Computed values

[LDA] ordered Zr0.75Hf0.25O2 (Amm2, No. 38): mean electron effective mass = 0.74 electron masses
[r2SCAN] AgMnZrO4 (Imma): net magnetic moment = 0.0 μB per atom
[vdW-DF-cx] Zn2CdMg3S6 (Pm, No. 6): mean electron effective mass = 0.20 electron masses
[PBE+D3(BJ)] TiSnS4 (P3m1), at 1 GPa: volume = 20 Å³ per atom
[PET-MAD-S 1.6 (machine-learned potential)] SrKN (P42/mmc, No. 131): lowest optical phonon at the zone centre (negative if imaginary) = -253.9 cm⁻¹
[r2SCAN+D3(BJ)-ATM] Al4B4N4As3P (P-6m2, No. 187), +1.5% biaxial strain parallel to (0001) (remark: without LO-TO splitting): highest zone-center phonon frequency = 964 cm⁻¹
[WC] ordered Mg0.5Zn0.5O (P3m1, No. 156), (0001)-plane biaxial strain: +3%, cell clamped out of plane: energy relative to the unstrained cell = 20.40 meV/atom, mean in-plane stress, positive in tension = 8.508 GPa
[LDA] ScBN2 (P4/mmm, No. 123): formation energy = -0.5 eV per atom
[PBEsol] AuInZr2O6 (Pmm2): hole mass (harmonic mean over directions) = 2.230 m_e
[PBE] TiHfGeSi3 (C2, No. 5), +2.4% biaxial strain parallel to (001): volume = 16 Å³ per atom
[r2SCAN] AlSiGeTaO8 (I-4m2, No. 119) (remark: doubtful): hole mass (harmonic mean over directions) = 1.438 m_e
[SevenNet-l3i5+D3(BJ) (machine-learned potential)] ScInGa2O6 (R3): formation energy = -2.2 eV per atom
[PBE+U] RuFeTiO5 (P-1, No. 2): lattice constant a = 5.127 Å, lattice constant b = 5.481 Å, lattice constant c = 7.215 Å
[PBEsol] SnSc2BaO6 (P4/mmm, No. 123): density of states within about 0.2 eV of the Fermi level = 0.693 states/eV per atom
[PBEsol] PdFe2MnB2 (Cmm2, No. 35), +1% biaxial strain parallel to (100): net magnetic moment = 0.8 μB per atom
[HSE06] Mg3ZnF8 (Imm2) (remark: doubtful: it includes the strain energy of another functional's geometry): energy relative to the Cmmm order = 0.253 meV/atom